{"compound": "CoNi2Si6", "space_group": "Immm", "system": "(100) surface, 3.8 Å film", "method": "r2SCAN", "remark": "doubtful", "electronic density of states near the Fermi level (within about 0.2 eV) [states/eV per atom]": 0.295}
{"compound": "potassium bismuth sulfide", "space_group": "R3̄m, rhombohedral", "system": "neutral Bi(K), 28-atom cell", "method": "PBE", "average outward displacement of the defect's nearest neighbors [Å]": -0.193, "greatest distance moved by any host atom [Å]": 0.203}
{"compound": "ordered Ge₀.₂₅Si₀.₇₅O₂", "space_group": "Cmmm, orthorhombic", "method": "r2SCAN", "a-axis lattice constant [Å]": 5.972, "b [Å]": 6.018, "c [Å]": 5.455}
{"compound": "Sc₂InAlN₄", "space_group": "P2/m, monoclinic", "system": "Mn(Sc) (site 1 of 2), under -0.5% of biaxial strain in the (001) plane (on the ordered crystal's own axes), 1 in 8", "method": "r2SCAN", "remark": "doubtful: it includes the strain energy of another functional's geometry", "ΔE_sub [eV]": 3.67}
{"compound": "MoNiP", "space_group": "P-62m", "system": "Pt substituting for Ni, 1 in 9", "method": "PBEsol", "electronic density of states near the Fermi level (within about 0.4 eV) [states/eV per atom]": 0.646}
{"compound": "Hf₂ZrS₄Se₂", "space_group": "C2/m, monoclinic", "system": "neutral Hfᵢ, 27-atom cell, from the pure elements", "method": "PET-OMAD-S+D3(BJ) (machine-learned potential)", "formation energy E_f [eV]": -1.83}
{"compound": "SrPb₂Sn₃O₆", "system": "2D sheet", "method": "WC", "remark": "doubtful", "electron affinity (EA) [eV]": 1.23}
{"compound": "BiSbSeTe₂", "system": "2D sheet", "method": "PBEsol", "VBM depth below vacuum [eV]": 5.14}
{"compound": "InLiO", "space_group": "P4/mmm, tetragonal", "system": "(110) surface, 6.4 Å film", "method": "PBE", "electronic density of states near the Fermi level (within about 0.2 eV) [states/eV per atom]": 0.179}
{"compound": "beta-zirconium nitride chloride", "system": "2D sheet, 2 layers", "method": "rev-vdW-DF2", "hole conductivity effective mass (directional harmonic mean) [m0]": 1.533}
{"compound": "TiNbN₂", "space_group": "P6̄m2, hexagonal", "system": "(112̄0) surface, 4.4 Å film", "method": "PBEsol", "computed band gap [eV]": 0.00}
{"compound": "NiCu2", "space_group": "Fm-3m", "system": "Al substituting for Ni, 1 in 8", "method": "PBEsol", "total spin moment per cell [Bohr magnetons]": 0.947, "max. atomic spin moment m_s [Bohr magnetons]": 0.094}
{"compound": "ordered Ta₀.₅Nb₀.₅N", "space_group": "Imm2, orthorhombic", "system": "neutral V(Ta), 32-atom cell, from the pure elements", "method": "LDA", "formation energy E_f [eV]": 3.95}
{"compound": "ordered In₀.₂Ga₀.₈As", "space_group": "R3m, rhombohedral", "system": "(112̄0) surface, 4.1 Å film", "method": "PBEsol", "surface energy γ [J/m^2]": 0.51}
{"compound": "Li₂NbSbO₆", "space_group": "R3, rhombohedral", "system": "Ni(Li) (6-fold site), 1 in 8", "method": "PBE", "remark": "doubtful: the moment doesn't fit the electron count, so bands are partly filled on this k-mesh", "computed maximum gap around the Fermi energy [eV]": 1.341, "computed HOMO-LUMO gap [eV]": 0.000}
{"compound": "2H-gallium phosphide", "system": "(101̄0) surface, 13.3 Å film", "method": "r2SCAN", "electron affinity (EA) [eV]": 3.84, "experimental value": "GaP (cubic, F-43m): electron affinity 4 eV"}
{"compound": "KBa₄Sb₃O", "space_group": "Fmmm, orthorhombic", "system": "La(Ba), 1 in 16", "method": "LDA", "remark": "doubtful: the moment doesn't fit the electron count, so bands are partly filled on this k-mesh", "total spin moment per cell [Bohr magnetons]": 0.876, "max. atomic spin moment m_s [Bohr magnetons]": 0.040}
{"compound": "CaEu", "space_group": "P6̄m2, hexagonal", "method": "PBE", "remark": "doubtful", "electronic density of states near the Fermi level (within about 0.2 eV) [states/eV per atom]": 1.538, "spin polarization around the Fermi energy [%]": 40.52}
{"compound": "Y₂GeI₂", "space_group": "R3̄m, rhombohedral", "system": "neutral Iᵢ, 35-atom cell, from the pure elements", "method": "PBE+rVV10L", "remark": "doubtful: it includes the strain energy of another functional's geometry", "formation energy E_f [eV]": 1.87}
{"compound": "Cr₃Fe₂", "space_group": "C2/m, monoclinic", "system": "(100) surface, 5.7 Å film", "method": "LDA", "electronic density of states near the Fermi level (within about 0.2 eV) [states/eV per atom]": 1.454, "spin polarization around the Fermi energy [%]": 6.12, "max. atomic spin moment m_s [Bohr magnetons]": 1.122}
{"compound": "ordered Ga₀.₄Al₀.₆As", "space_group": "Imm2, orthorhombic", "system": "(100) surface, 6.1 Å film", "method": "PBE", "VBM depth below vacuum [eV]": 5.22}
{"compound": "B₄N₃P", "space_group": "Cm, monoclinic", "system": "(010) surface, 6.5 Å film", "method": "PBEsol", "electron affinity (EA) [eV]": 4.32}
{"compound": "SnSi₂CGe₂", "space_group": "P3m1, trigonal", "system": "(112̄0) surface, 3.8 Å film", "method": "PET-OMat-S (machine-learned potential)", "surface energy γ [J/m^2]": 0.86}
{"compound": "LiCuAl₁₀O₁₆", "space_group": "P2/m, monoclinic", "method": "rigid-ion Morse (force field)", "Hill shear modulus [GPa]": 114.4, "Young's modulus E in the Hill approximation [GPa]": 297.6, "highest zone-center phonon frequency of the computed cell [1/cm]": 932.1, "alloy formation enthalpy from the Pmna parent compounds LiAl₅O₈ and CuAl₅O₈ [meV atom⁻¹]": 0.311}
{"compound": "Zn₅S₂Se₂Te", "space_group": "Imm2, orthorhombic", "method": "Stillinger-Weber (force field)", "volume [Å3/atom]": 23.0}
{"compound": "niobium disilicide", "space_group": "P3₁12, trigonal", "system": "Ta(Nb), 1 in 9", "method": "PBE", "ΔE_sub [eV]": 0.25}
{"compound": "2H-silicon carbide", "space_group": "P6₃mc, hexagonal", "system": "(101̄0) surface, 16.0 Å film, hydrogen-capped", "method": "r2SCAN", "E_surf with the bulk solid and H₂ molecules as reference states [J/m^2]": 0.016}
{"compound": "MoAs", "space_group": "P63/mmc", "system": "neutral N interstitial, 32-atom cell", "method": "PBEsol", "greatest distance moved by any host atom [Å]": 0.417}
{"compound": "ZrGeTe4", "space_group": "Cmc21", "system": "Bi substituting for Te (site 1 of 4), 1 in 24", "method": "LDA", "computed HOMO-LUMO gap [eV]": 0.000}
{"compound": "2H-tantalum disulfide", "space_group": "P6₃/mmc, hexagonal", "method": "PBE+D3(BJ)", "electronic density of states near the Fermi level (within about 0.2 eV) [states/eV per atom]": 0.745}
{"compound": "GeSn₂N₄", "space_group": "P2₁/m, monoclinic", "system": "(010) surface, 8.3 Å film", "method": "r2SCAN", "VBM depth below vacuum [eV]": 5.87}
{"compound": "SbAsO₄", "system": "2D sheet", "method": "HSE06@PBE", "VBM depth below vacuum [eV]": 7.55}